DFT results

Calculations on NaI(100) [Fm-3m] grown on Na3OCl(100) [Pm-3m] with r2SCAN+rVV10 yield a work of separation per unit area of 0.901 J m-2, a minimum distance across the interface d_min of 2.28 Å and an interface dipole barrier of 0.598 eV. With r2SCAN+rVV10 with HSE06 band edges, we obtain for Al(111) [Fm-3m]/CuSbS2(001) [Pnma] (remark: this method failed a lab check: a barrier's change between two metals on one substrate) a Schottky barrier to the conduction band of 0.299 eV and a Schottky barrier to the valence band of 1.34 eV. Calculations on Ir(111) [Fm-3m] grown on PbTe(100) [Fm-3m] with r2SCAN+rVV10 (remark: this method failed a lab check: work of separation) yield a work of separation per unit area of 1.93 J m-2. Calculations on NdMg2(111) [Fd-3m] grown on MgS(100) [Fm-3m] with r2SCAN+rVV10 yield a minimum distance across the interface d_min of 2.76 Å and an interface dipole barrier of 0.232 eV.